Calculated properties

Task: estimate the DFT-r2SCAN result for a Cl dopant on a S site (Cl_S) (site 2 of 2) in Cd2 S3 Se1 Zn2 in Fmm2, orthorhombic (1 out of 12).
Answer: substitution energy 1.1 eV